Within r2SCAN+D3(BJ), a P-on-O substitution (P_O) in montroydite (HgO) [Pnma, no. 62] (1 out of 16) is found to have a substitution energy of 2.1 eV. Within PBE+D3(BJ), a Cl-on-S substitution (Cl_S) (next to 3 Mo) in W3MoS2Se6 [P3m1, no. 156] (1 out of 6) is found to have a substitution energy of 1.2 eV.